{"compound": "L12 CrPd3", "method": "WC", "remark": "not the ground state", "total magnetic moment per atom [μB/atom]": 0.66}
{"compound": "Fe7Ni", "space_group": "R-3m", "method": "PBEsol+SOC", "total magnetic moment per atom [μB/atom]": 2.30}
{"compound": "MnSeF", "space_group": "P3m1", "method": "HSE06", "total magnetic moment per atom [μB/atom]": 1.33}
{"compound": "YCo2SiAs", "space_group": "Fmm2", "method": "PBEsol+SOC", "total magnetic moment per atom [μB/atom]": 0.22}
{"compound": "cobalt metaborate (CoB2O4)", "space_group": "C2/c", "method": "MS-B86bl", "remark": "not the ground state", "total magnetic moment per atom [μB/atom]": 0.43}
{"compound": "D03 Fe3Ga", "method": "HISS", "total magnetic moment per atom [μB/atom]": 2.23}
{"compound": "MgV2Rh3", "space_group": "P4/mmm", "method": "OFR2", "total magnetic moment per atom [μB/atom]": 0.27}
{"compound": "barium monoferrite (BaFe2S4)", "method": "LDA+U", "total magnetic moment per atom [μB/atom]": 0.00}
{"compound": "Ti2V3S4Se6", "space_group": "P3m1", "system": "on the lattice of Ti2Sn3S4Se6", "method": "TASK", "total magnetic moment per atom [μB/atom]": 0.21}
{"compound": "AlB2-type manganese diboride", "system": "+0.75% uniaxial strain along [1-100]", "experiment": "unstrained MnB2 (AlB2 type, P6/mmm): saturation moment per atom = 0.0633 μB", "method": "r2SCAN", "total magnetic moment per atom [μB/atom]": 0.00}
{"compound": "Nb2Mn3Sn", "space_group": "R-3m", "method": "r2SCAN+rVV10", "total magnetic moment per atom [μB/atom]": 0.93}
{"compound": "FePt2Zn", "space_group": "P4/mmm", "method": "r2SCAN", "total magnetic moment per atom [μB/atom]": 0.93}